Ba4Pt (Pm-3m) was studied in r²SCAN, where its R at λ = 450 nm equals 35 %, its R at λ = 550 nm equals 55 %, its R at λ = 633 nm equals 59 % and its R at λ = 650 nm equals 57 %.